Calculated properties

solid Al6(C3H7N)6H6 (C3H7N has SMILES CC(C)[N-2]), molecular crystal, space group P-1, 4 formula units per primitive cell by rev-vdW-DF2 → mean r(Al–N) 1.930 Å, mean bridged Al-Al distance 2.708 Å, intermolecular d_min(H···H) 2.15 Å, shortest intermolecular carbon–hydrogen contact distance 2.90 Å, intermolecular d_min(C···C) 3.55 Å